formula, symmetry, functional, result
Eu2PdH4, Pnma, r2SCAN, shortest Pd–H distance 1.75 angstrom; shortest Eu–H distance 2.46 angstrom
PuSe8Tl4Y3, No. 166, r2SCAN+rVV10, c-axis hole effective mass 50 m_0